Computed values

With r2SCAN molecular dynamics, we obtain for the recoil ejection of Si from the surface of bare NiSi(010), in the setting Pnma, whose b is the shortest axis (kick 25° from the outward normal at a random open azimuth to the Si atom, which has 4 Si-Ni and 1 Si-Si bonds to the surface and lies 0.01 Å below the highest atom, 1.13 nm² cell at 0 K, one trajectory after a recoil of 9.137 eV) a maximum force opposing ejection of the Si atom of 2.74 eV/Å, a vertical rise Δz of Si at maximum force of 2.08 angstrom, a polar ejection angle θ as the Si clears the surface of 63 deg, a lateral KE of the ejected Si as it comes clear of 2.13 eV, a total kinetic energy of the slab atoms at the moment the Si comes clear of 0.42 eV and a greatest atomic displacement in the substrate at the instant the recoiling Si escapes of 0.59 angstrom.

Calculations on a Ga atom (bonded to 4 O at 1.82 to 1.92 Å) in gallium zinc oxide (amorphous, 1 Ga per 5 Zn) (sample 7, generated by quenching, no defect introduced) with r²SCAN (remark: such values missed their lab check; a learned potential made the glass) yield a ⁷¹Ga QCC (C_Q) of 28.7 MHz and a quadrupole asymmetry parameter η of 0.18.